{"compound": "monoclinic Bi₃As₅Te₆", "space_group": "#6", "system": "+2% biaxial strain in (001), no Poisson relaxation", "method": "r2SCAN+rVV10", "calculated band gap [eV]": 0.00}
{"compound": "C7H5NS5", "space_group": "P-1", "method": "r2SCAN+D3(BJ)", "calculated band gap [eV]": 1.16}